Calculated properties

We ran rev-vdW-DF2 on the band of the P-H stretch of PH2 bonded to Si (2 modes per cell) at the reacting site after the step PH3(g) → PH2* + H* (at the two atoms of one dimer (bare Si and bare Si)) on clean (2 × 1) Si(001) surface (lateral cell size 2.4 nm²) (remark: the product may have lower forms) and found that its average length of the stretching bonds is 1.439 Å.
When a hydroxyl's H at an O vacancy holding two H (charge +2) in amorphous In-Ga-Zn oxide (In:Ga:Zn = 2:1:2) is calculated with LAK on r²SCAN geometries (remark: such values missed their lab check, which had only other elements; a learned potential made the glass; some sites aren't minima in HSE06), the ²H C_Q magnitude (mean of 4 sites) is 0.194 MHz, the magnitude of the ²H NQCC C_Q, lowest of 4 sites is 0.149 MHz, the ²H nuclear quadrupole coupling constant C_Q (absolute value, maximum over 4 sites) is 0.234 MHz and the spread (1 s.d.) in the absolute value of the nuclear quadrupole coupling constant C_Q of ²H among 4 sites is 0.038 MHz.
When the aqueous-phase hydrolysis of the Si-N linkage by water in the Si(CH3)(NH2)2-NHSiH3 cluster representing SiCN (in neat water with 3 additional explicit waters, associative route) is calculated with PBE0-D3(BJ)/SMD//B3LYP-D4 (remark: this method missed its lab check; the change with temperature is unreliable; ωB97M-V's Si-N barriers are far below those from measured etch rates), the log10 of the Eyring rate constant per bond (s⁻¹) in pure water at 80 °C is 0.9 and the log10 of the Eyring rate constant per bond (s⁻¹) in pure water at 160 °C is 1.5.
When one impact of a neutral 5 eV Ar atom on graphite(0001) (incident at 45° from the normal, on a line that passes 1.47 Å from C at the top and 0.92 Å from C at the top, slab at 0 K, depths below the host's highest atom, negative above it) is calculated with r²SCAN molecular dynamics (remark: the total energy wasn't well conserved; one trajectory, not a mean), the potential energy change at 80.6 fs is 1.59 eV, the potential energy change at 98.8 fs is 1.30 eV, the potential energy change at 117 fs is 1.23 eV, the potential energy change at 135.2 fs is 1.45 eV, the potential energy change at 153.3 fs is 0.89 eV and the potential energy change at 194.9 fs is 0.38 eV.
We ran r²SCAN on titanium substituting for gallium together with added hydrogen near the amorphous Al2O3/amorphous InGaZnO4 interface (d_int = 2.2 Å (in a-InGaZnO4, from interface #1)) (remark: one site in one model; includes a wider rearrangement of the stack; not checked against measurements) and found that its hydrogen binding energy with respect to interstitial H 4.7 Å into amorphous InGaZnO4 (positive = bound), Fermi level at the valence-band maximum of amorphous InGaZnO4 is -0.32 eV, its binding energy versus interstitial H 4.7 Å into amorphous InGaZnO4, positive if bound, EF at the center of the a-InGaZnO4 band gap is -0.32 eV and its Eb (positive if bound) vs. interstitial H 4.7 Å into amorphous InGaZnO4, EF at the conduction band minimum of amorphous InGaZnO4 is -0.32 eV.
When the reaction EtOH → OEt* + H* (by O-H scission; EtOH = ethanol) on hydroxylated monoclinic ZrO2(-111), with 4.5 bridging OH per nm² (1.33 nm² cell) is calculated with r²SCAN+rVV10, the H–O separation at the saddle point for the bond that forms is 1.31 Å, the O–Zr separation at the saddle point for the bond that forms is 2.19 Å, the O–H separation at the saddle point for the bond that breaks is 1.12 Å and the lower bound on the imaginary frequency of the transition state is 240 cm^-1.
When iPrOH adsorbed on β-Si3N4(0001) with 6.0 NH2 and 6.0 NH per nm² (0.67 intact molecules per nm²) is calculated with RPBE-D3//r²SCAN+rVV10 (remark: not checked against measurements), the E_ads (negative for stable adsorption) is -0.60 eV.
When an inhibitor layer of butanethiol (bound by BuSH + OH* → C4H9S* + H2O) on a-SiO2 with a surface OH coverage of 4.1 per nm² (lateral cell area: 1.45 nm²) is calculated with HSE06-D3(BJ)//r²SCAN+rVV10 (remark: r2SCAN+rVV10 missed its lab check on layers' densities and losses; one patch of a glass that a learned potential made; the full layer is unfavourable at 200 °C and 100 Pa; the slab has a lower form; this layer may not form), the coverage at saturation, defined by site exhaustion or by further molecules gaining over 0.5 eV less than the first is 3.4 molecules per nm².
We ran rev-vdW-DF2 on the elementary step CHNH2* + * → NH2* + CH* on Ru(10-11) (remark: not checked against measurements) and found that its reaction energy at infinite separation of the adsorbed species is -1.27 eV.
We ran LAK on r²SCAN geometries on an O atom (bonded to 1 Ga and 2 Zn; 3.60 Å from the defect) at an O vacancy (charge +2; the missing O was bonded to 1 In, 1 Ga and 2 Zn; nearest metals Ga at 2.2 Å, In at 2.4 Å, Zn at 2.7 Å, Zn at 2.9 Å and Ga at 3.3 Å) in a-InGaZnO4 obtained at a quenching rate of 270 K ps⁻¹ (remark: such values missed their lab check; a learned potential made the glass) and found that its ¹⁷O NMR quadrupolar coupling parameter C_Q is 4.73 MHz.
We ran transition-state theory on RPBE with r²SCAN+rVV10's prefactor on a single Cu adatom at a close-packed step, with Ni in every second site of its edge, of Cu(100) (remark: the same calculation in r2SCAN+rVV10 missed its lab check on barriers; the added element's arrangement is assumed) and found that its rate constant k(25 °C) per path for hops along the step's lower edge is 1.2e+07 s⁻¹, its rate constant k(100 °C) per path for hops along the step's lower edge is 1.5e+08 s⁻¹, its rate constant k(250 °C) per path for hops along the step's lower edge is 2.8e+09 s⁻¹ and its rate constant k(400 °C) per path for hops along the step's lower edge is 1.4e+10 s⁻¹.
We ran PBEsol ΔSCF on r²SCAN geometries on the (Al_Ga + Ga_i) complex in beta-gallium oxide (space group C2/m) (charge +1, on the Ga site with 4 O at 1.84 to 1.87 Å, atom: O with 1 Al at 1.72 Å and 2 Ga at 1.85 to 1.92 Å, 1.7 Å from the defect) (remark: such values missed their lab check) and found that its ΔEB(O 1s) relative to the same site in the perfect lattice is 0.39 eV and its O 1s core-level shift with respect to the site-averaged pristine bulk value is 0.50 eV.
When an additional O atom in a-Ta2N (individual cell, minimum-energy site, local environment: Ta at 2.07, 2.13, 2.27, 2.30 Å) is calculated with r²SCAN (remark: a most stable site has a host atom moved to another place, and a lower one may have been missed; a learned potential made the glass), the vibration frequency of the softest of the three oxygen modes in a static host is 320 cm^-1, the middle of the three O normal-mode frequencies in a rigid host is 399 cm^-1 and the O vibrational frequency (frozen host, highest of three modes) is 467 cm^-1.
When monoclinic (P21/c) HfO2 with Si on 6.25% of the cation sites and uncompensated vacancies on 3.12% of the O sites (stress-free, one quasi-random Hf30Si2O62 cell) is calculated with GGA-PBEsol (remark: not checked against measurements), the direction-averaged clamped-strain static permittivity is 18.0, the direction-averaged optical permittivity is 5.07, the lowest principal static dielectric constant at constant strain is 15.7, the intermediate principal clamped static permittivity ε^S is 18.0 and the highest principal static relative permittivity at constant strain is 20.4.
We ran detailed balance with unit sticking on r²SCAN+rVV10//rev-vdW-DF2 on PhEt adsorbed on Mo(110) (PhEt: ethylbenzene) (remark: the same calculation in rev-vdW-DF2 missed its lab check on binding energies) and found that its log10 of the thermal desorption rate constant k_des in s⁻¹ at 200 °C is -13.6, its log10 of the thermal desorption rate constant k_des in s⁻¹ at 300 °C is -8.0 and its log10 of the thermal desorption rate constant k_des in s⁻¹ at 400 °C is -4.2.
When a 2-atom Ag cluster on bare TiN(111), ending in Ti (lowest flat-lying form) is calculated with GGA-PBEsol (remark: the program warned about an electronic state; the slab's magnetism may be an artefact), the shortest Ag-Ag distance in the cluster is 3.00 Å, the shortest distance to a surface Ti atom is 2.64 Å, the Bader charge transfer from the cluster to the support (positive when the cluster loses electrons) is -1.20 e, the cluster-projected net spin moment, Hirshfeld scheme is 0.2 μ_B and the cluster adhesion energy referenced to the unrelaxed gas-phase cluster in its supported shape (positive means bound) is 5.17 eV.